formula & space group & functional & remark & E$_f$ [eV atom⁻¹] \\
\hline
CsNiRhCl$_6$ & P$\bar{3}$1m & rev-vdW-DF2 & - & -1.00 \\
CuAg$_2$NbS$_3$Te & Cc & hybrid DFT (HSE06) & - & -0.58 \\
Ca$_2$PbBiO$_6$ & R3 & MS2 & doubtful: it includes the strain energy of another functional's geometry & -1.96 \\
RbAlPH & P6$_3$mc & DFT (PBEsol) & - & -0.47 \\
Hf$_8$Pt & I4/mmm & PET-MAD-S 1.6 (machine-learned potential) & - & -0.16 \\
YCrFeCoC & Pmmm & DFT (PBEsol) & - & 0.00 \\
Ag$_2$ZnBr$_2$I$_2$ & P1 & DFT-LDA & doubtful: it includes the strain energy of another functional's geometry & -0.67 \\
NaScTe$_2$ & P6$_3$/mmc & SevenNet-0 (machine-learned potential) & - & -1.23 \\
ScPbSe$_3$ & Cmc2$_1$ & r²SCAN+rVV10 & - & -1.10 \\
ZrAuGa & P$\bar{6}$m2 & RPA@r²SCAN & doubtful: it includes the strain energy of another functional's geometry & -0.64 \\
CsIBr6 & P-1 & DFT (r2SCAN) & - & -0.76 \\
Ta$_2$Mo$_3$ & I4/mmm & mBEEF & - & -0.20 \\